DFT results

Within r2SCAN+rVV10 with HSE06 band edges, Pd on Bi's site in BiSbTe3 (P2/m) (an ordered alloy, in the growth that favours it most, with chemical potentials relative to the elements of -0.87 eV for Pd and -0.54 eV for Bi) (remark: an unsure finite-size correction; not checked against measurements) is found to have a formation energy E_f of the defect with charge 0 for a Fermi level at the top of the valence band of 1.30 eV, a formation energy E_f of the defect with charge -1 for a Fermi level at the top of the valence band of 1.39 eV, a formation energy E_f of the defect with charge -2 for a Fermi level at the top of the valence band of 1.87 eV, a formation energy E_f of the defect with charge -3 for a Fermi level at the top of the valence band of 2.21 eV and a formation energy with the Fermi level at midgap of 1.09 eV. Within DFT-HSE06, a tin substitutional on antimony in ordered AlSb0.5As0.5 (P-4m2, no. 115) (atomically ordered alloy, each species in equilibrium with its pure elemental phase) (remark: not converged with the cell's size; not checked against measurements) is found to have a formation energy E_f of the defect with charge +1 for a Fermi level at the top of the valence band of 1.57 eV. Within r2SCAN with HSE06 band edges, Ba on Ga's site in GaAl3P4 (P-43m) (an ordered alloy, in the growth that favours it most, with chemical potentials relative to the elements of -2.41 eV for Ba and -0.74 eV for Ga) (remark: not converged with the cell's size; the defect may not keep this charge in a larger cell; not checked against measurements) is found to have a formation energy E_f of the defect with charge +2 for a Fermi level at the top of the valence band of 3.77 eV. A cadmium substitutional on gallium in ordered Ga0.75Al0.25P (P-43m, no. 215) (alloy with ordered site occupancies, growth conditions best suited to forming the defect, μ_Cd − μ_Cd(elemental) = -0.07 eV, μ_Ga − μ_Ga(elemental) = -0.78 eV) was studied in r2SCAN with HSE06 band edges (remark: not checked against measurements), where its formation energy E_f of the defect with charge 0 for a Fermi level at the top of the valence band equals 1.34 eV, its formation energy E_f of the defect with charge -1 for a Fermi level at the top of the valence band equals 1.52 eV and its formation energy with the Fermi level at midgap equals 0.37 eV. A lead substitutional on copper in cuprite Cu2O (under the most favourable growth conditions for the dopant, Δμ_Pb = -0.92 eV and Δμ_Cu = 0 eV relative to the elemental phases) was studied in r2SCAN with HSE06 band edges (remark: not converged with the cell's size; not checked against measurements), where its formation energy E_f of the defect with charge +1 for a Fermi level at the top of the valence band equals 0.36 eV, its formation energy E_f of the defect with charge -1 for a Fermi level at the top of the valence band equals 3.87 eV and its formation energy with the Fermi level at midgap equals 1.38 eV. An oxygen substitutional on sulfur in stibnite Sb2S3 (Pnma, no. 62) (Wyckoff 4c, CN = 3 (Sb), d_avg = 2.63 Å, growth conditions minimizing the formation energy, with μ_O − μ_O(element) = -2.11 eV and μ_S − μ_S(element) = -0.2 eV) was studied in r2SCAN+rVV10 with HSE06 band edges (remark: a lower state may be missing; not checked against measurements), where its formation energy E_f of the defect with charge +2 for a Fermi level at the top of the valence band equals 0.79 eV, its formation energy E_f of the defect with charge 0 for a Fermi level at the top of the valence band equals 0.69 eV, its formation energy E_f of the defect with charge -2 for a Fermi level at the top of the valence band equals 3.86 eV and its formation energy with the Fermi level at midgap equals 0.69 eV. Within r2SCAN+rVV10 with HSE06 band edges, interstitial cobalt in zincblende InAs (F-43m, no. 216) (under the most favourable growth conditions for the dopant, Δμ_Co = 0 eV relative to the elemental phase) (remark: a lower state may be missing; not checked against measurements) is found to have a formation energy E_f of the defect with charge +2 for a Fermi level at the top of the valence band of 1.20 eV, a formation energy E_f of the defect with charge +1 for a Fermi level at the top of the valence band of 1.26 eV and a formation energy with the Fermi level at midgap of 1.47 eV. A potassium substitutional on zirconium in ordered Hf0.5Zr0.5O2 (P-1, no. 2) (alloy with ordered site occupancies, growth conditions best suited to forming the defect, μ_K − μ_K(elemental) = -2.19 eV, μ_Zr − μ_Zr(elemental) = -9.04 eV) was studied in r2SCAN with HSE06 band edges (remark: not checked against measurements), where its formation energy E_f of the defect with charge -1 for a Fermi level at the top of the valence band equals 7.31 eV, its formation energy E_f of the defect with charge -3 for a Fermi level at the top of the valence band equals 10.38 eV and its formation energy with the Fermi level at midgap equals 2.32 eV.